Simulation summary

We ran transition-state theory on r2SCAN+rVV10 on the reaction Ru(EtCp)2 → C14H17Ru* + H* (by C-H scission; Ru(EtCp)2 = bis(ethylcyclopentadienyl)ruthenium) at a full inhibitor layer of aniline (bound by aniline → C6H6N* + ½ H2; 2.6 per nm²) on clean Mo(110) surface (1.54 nm² cell, gas at 10 Pa) (remark: not checked against measurements; an unconfirmed saddle; with estimated vibrations) and found that its Ea(from adsorbed state, 250 °C) in the Arrhenius rate law is 2.26 eV, its log10(A / s⁻¹) for the reaction from the adsorbed state at 250 °C is 12.9, its log10 of the first-order rate constant for reaction of the adsorbed species, in s⁻¹, at 250 °C is -8.9 and its log10 of the reactive sticking coefficient at 250 °C is -20.4.
We ran transition-state theory on optB88-vdW//r2SCAN+rVV10 on the reaction [C6H5N]H* + MoCp2H2 → [C6H5N]MoH(C5H5)2* + H2 (MoCp2H2 = bis(cyclopentadienyl)dihydridomolybdenum) at a full inhibitor layer of aniline (bound by aniline + OH* → C6H6N* + H2O; 4.5 per nm²) on amorphous Al2O3 with 7.2×10¹⁴ OH/cm² (1.11 nm² cell, gas at 10 Pa) (remark: not checked against measurements; from a constrained structure, not a true saddle; one patch of a glass that a learned potential made; the slab has a lower form; with estimated vibrations) and found that its Ea(from adsorbed state, 250 °C) in the Arrhenius rate law is 6.12 eV, its log10 of the first-order rate constant for reaction of the adsorbed species, in s⁻¹, at 250 °C is -46.7 and its log10 of the reactive sticking coefficient at 250 °C is -58.6.
We ran transition-state theory on rev-vdW-DF2//r2SCAN+rVV10 on the reaction O-H* + RuO4 → O-RuO3(OH)* on wurtzite ZnO(0001) surface hydroxylated with 5.6 OH/nm² at bridging sites (1.08 nm² cell, gas at 10 Pa) (remark: this method missed its lab check on sticking probabilities; a higher saddle may lie on the way; includes a rearrangement of the surface; the path was followed in a higher electronic state; the polar slab has an unscreened field) and found that its Ea(from adsorbed state, 250 °C) in the Arrhenius rate law is 0.28 eV, its log10 of the first-order rate constant for reaction of the adsorbed species, in s⁻¹, at 250 °C is 10.0 and its lg(rf / s⁻¹) per site, reverse reaction excluded, T = 250 °C is 4.2.
When the reaction O-H* + B2H6 → O-BH2* + BH3* + H2 (with further changes of bonds) on amorphous Si2N2O with 1.7 NH2, 3.4 OH and 3.4 NH per nm² (1.18 nm² cell, gas at 10 Pa) is calculated with transition-state theory on rev-vdW-DF2//r2SCAN+rVV10 (remark: this method missed its lab check on sticking probabilities; a lower path may exist; its edge-sharing tetrahedra may be unusually reactive; one patch of a glass that a learned potential made; other bonds change too; the slab has a lower form), the Ea(from adsorbed state, 250 °C) in the Arrhenius rate law is 0.75 eV, the log10 of the first-order rate constant for reaction of the adsorbed species, in s⁻¹, at 250 °C is 4.3, the lg(k_rev/s⁻¹), T = 250 °C is 4.7 and the log10 of the reactive sticking coefficient at 250 °C is -8.3.